Task: estimate the a hydrogen-like model (on r2SCAN's band mass) result for a Hf dopant on an In site in In₂P₃N₇ (No. 113) (remark: a hydrogen-like estimate).
Answer: hafnium donor binding energy below the conduction band edge with the HSE06 hybrid functional 0.02 eV and deepest defect level from the nearest band edge (HSE06) 0.02 eV

Q: What does the study of a defect in HSE06 (with r2SCAN+rVV10's lattice and size correction) give for a Hf dopant on an Al site in GaAl₃As₄ (No. 215)?
A: The hafnium donor binding energy below the conduction band edge with the HSE06 hybrid functional is 0.32 eV and the deepest defect level from the nearest band edge (HSE06) is 0.32 eV.

Q: What does the study of a defect in HSE06 (with r2SCAN's lattice and size correction) give for a Hf dopant on a Ga site in SrNdGaO₄ (No. 39) (remark: 4f levels left out)?
A: The hafnium donor binding energy below the conduction band edge with the HSE06 hybrid functional is 0.08 eV and the deepest defect level from the nearest band edge (HSE06) is 0.08 eV.